First-principles data

Task: estimate the r2SCAN+rVV10 result for a cluster of 6 Nb atoms on the clean β-Si3N4(0001) surface (not reacted with the substrate) (remark: this method missed its lab check; an atom lies within the surface; the surface is metastable, as it has a lower form; the flat form isn't level).
Answer: energy of the heaped or upright form relative to the flat-lying form -0.04 eV

Q: What does r2SCAN+rVV10 give for the Au_n cluster (n = 6) adsorbed on a 1T-phase PtSe2 monolayer (not reacted with the substrate) (remark: this method missed its lab check; the flat form isn't level)?
A: The energy of the heaped or upright form relative to the flat-lying form is -0.01 eV.

Task: estimate the DFT-PBEsol result for a 6-atom Nb cluster on bare cubic TaN(100), distorted (unreacted with the surface) (remark: the same calculation in r2SCAN+rVV10 missed its lab check; rests on an intact structure that is metastable against reacting with the surface; a soft, vacancy-free slab, unlike the real crystal).
Answer: energy of the heaped or upright form relative to the flat-lying form 1.41 eV

Task: estimate the r2SCAN+rVV10 result for a 2-atom Sb cluster on Si(100)-(2×1), with one H on each dimer atom (unreacted with the surface) (remark: this method missed its lab check; rests on an intact structure that is metastable against reacting with the surface).
Answer: energy of the heaped or upright form relative to the flat-lying form -0.02 eV

Q: What does HSE06+D3(BJ)//r2SCAN+rVV10 give for Re 2-mer on monolayer hexagonal BN (not reacted with the substrate) (remark: the same calculation in r2SCAN+rVV10 missed its lab check; the flat form may be barely stable, or a saddle)?
A: The energy of the heaped or upright form relative to the flat-lying form is -0.27 eV.

Q: What does DFT-PBEsol give for a magnesium cluster of 4 atoms on Ru(0001) precovered with a complete H layer in fcc threefold hollows (not reacted with the substrate) (remark: the same calculation in r2SCAN+rVV10 missed its lab check)?
A: The energy of the heaped or upright form relative to the flat-lying form is 1.06 eV.

Task: estimate the DFT-PBEsol result for a 6-atom Mg cluster on Ta(110) (unreacted with the surface) (remark: the same calculation in r2SCAN+rVV10 missed its lab check; a larger cell may hold a lower, longer shape).
Answer: energy of the heaped or upright form relative to the flat-lying form 0.93 eV

Q: What does r2SCAN+rVV10 give for 3-atom Fe cluster on α-SiO2(101) (cristobalite) with a surface F density of 4.9 nm⁻² (not reacted with the substrate) (remark: this method missed its lab check; rests on an intact structure that is metastable against reacting with the surface; the flat form isn't level)?
A: The energy of the heaped or upright form relative to the flat-lying form is -0.23 eV.

Q: What does r2SCAN+rVV10 give for a 3-atom In cluster on monolayer 1T-HfS2 (unreacted with the surface) (remark: this method missed its lab check)?
A: The energy of the heaped or upright form relative to the flat-lying form is 0.99 eV.

Task: estimate the r2SCAN+rVV10 result for a 6-atom Mo cluster on bare α-MoO3(010) (unreacted with the surface) (remark: this method missed its lab check; an atom lies within the surface; a larger cell may hold a lower, longer shape).
Answer: energy of the heaped or upright form relative to the flat-lying form -0.59 eV

Task: estimate the DFT-PBEsol result for Sn_3 cluster on the clean W-terminated WC(0001) surface (not reacted with the substrate) (remark: the same calculation in r2SCAN+rVV10 missed its lab check).
Answer: energy of the heaped or upright form relative to the flat-lying form 2.39 eV

Q: What does r2SCAN+rVV10 give for Ta_n (n = 3) on bare rutile-phase TiO2(110) (not reacted with the substrate) (remark: this method missed its lab check; rests on an intact structure that is metastable against reacting with the surface; depends on the slab's thickness)?
A: The energy of the heaped or upright form relative to the flat-lying form is 1.48 eV.

Task: estimate the rev-vdW-DF2 result for a supported Zn_4 cluster on hydroxylated α-Al2O3(0001) at a bridging-OH density of 15.3 nm⁻² (not reacted with the substrate) (remark: the same calculation in r2SCAN+rVV10 missed its lab check; the flat form isn't level).
Answer: energy of the heaped or upright form relative to the flat-lying form -0.31 eV

Q: What does RPBE give for a 4-atom In cluster on TiN(111), with a full layer of NH in the places of the next N (unreacted with the surface) (remark: the same calculation in r2SCAN+rVV10 missed its lab check; an idealized termination)?
A: The energy of the heaped or upright form relative to the flat-lying form is -0.44 eV.

Task: estimate the r2SCAN+rVV10 result for manganese cluster (n = 6) on a monolayer MoTe2 support (not reacted with the substrate) (remark: this method missed its lab check; rests on an intact structure that is metastable against reacting with the surface; its magnetic state differs between methods).
Answer: energy of the heaped or upright form relative to the flat-lying form -0.30 eV

Task: estimate the DFT-PBEsol result for cluster of 5 Sn atoms on Ir(111) (not reacted with the substrate) (remark: the same calculation in r2SCAN+rVV10 missed its lab check).
Answer: energy of the heaped or upright form relative to the flat-lying form 1.79 eV